Simulation summary

Within r²SCAN, PdPO4·H2O (C2/c) is found to have a cell volume per atom of 10.1 Å3/atom.

Within r²SCAN, HfAl7 (Fm-3m) is found to have a G-modulus of 36.8 GPa, an E of 98.4 GPa, a Poisson ratio (ν) of 0.34, a ρ_calc of 4.59 g/cm³, a bulk modulus of elasticity of 100 GPa and a universal elastic anisotropy index of 0.16.

GaIn8Sn2 (Immm) was studied in r²SCAN, where its formation energy equals 0.07 eV atom⁻¹.

Within r²SCAN, Ca4GaRu (C2/c) is found to have a PDOS(EF) of calcium 3d orbitals per eV per atom of Ca of 0.20, a PDOS(EF) of ruthenium 4d orbitals per eV per atom of Ru of 0.56, a PDOS(EF) of gallium 4s orbitals per eV per atom of Ga of 0.014 and a PDOS(EF) of gallium 4p orbitals per eV per atom of Ga of 0.48.